{"formula": "rock-salt hafnium carbide", "xc": "LDA", "mean atomic volume [Å3/atom]": 12}
{"formula": "rhombohedral Cu7AgO4", "sg": "R-3m, no. 166", "xc": "r2SCAN", "cell parameter a [Å]": 6.087, "cell parameter along the c axis [Å]": 15.09}
{"formula": "half-Heusler BiNiY", "case": "neutral nitrogen at an interstitial site, 24-atom cell, from the pure elements", "xc": "r2SCAN", "remark": "doubtful: it includes the strain energy of another functional's geometry", "defect formation energy [eV]": 1.7}
{"formula": "rhombohedral GST124", "sg": "R3m, no. 160", "case": "isolated sheet, 1 layer", "xc": "r2SCAN", "remark": "doubtful", "electron affinity (EA) [eV]": 4.7}
{"formula": "monoclinic AlGa4InN6", "sg": "Cm, no. 8", "case": "neutral indium-on-gallium antisite defect (site 4 of 4), 36-atom cell", "xc": "r2SCAN", "theoretical max. energy gap near EF [eV]": 2.023, "theoretical electronic gap between occupied and empty levels [eV]": 2.023}
{"formula": "GeSi3O8", "sg": "P2/m", "case": "neutral Ge vacancy, 48-atom cell, from the pure elements", "xc": "MACE-MPA-0 (machine-learned potential)", "defect formation energy [eV]": 9.9}
{"formula": "orthorhombic NiFeB2(010) slab", "sg": "Amm2, no. 38", "case": "4.4 Å film", "xc": "PBE", "net magnetic moment μ [μ_B/atom]": 0.4}
{"formula": "trigonal Ga2YN3", "sg": "P3m1, no. 156", "case": "neutral vacancy on the yttrium sublattice, 24-atom cell", "xc": "r2SCAN", "total spin magnetic moment of the cell [Bohr magnetons]": 1, "largest atomic spin magnetic moment [Bohr magnetons]": 0.209}